{"formula": "Si5Ge6C", "sg": "Pm", "case": "at 3 GPa", "xc": "rMS-RPBEl", "near-Fermi-level density of states (DOS, window half-width ≈ 0.4 eV) [states/eV per atom]": 0.057}